1. MoO3 (space group #63), conduction electrons: HSE06 + SOC thermopower S with 1e+18 carriers/cm³ at 300 K -461 uV/K, thermopower S with 1e+19 carriers/cm³ at 300 K -263 uV/K, thermopower S with 1e+20 carriers/cm³ at 300 K -84 uV/K, thermopower S with 1e+21 carriers/cm³ at 300 K -18 uV/K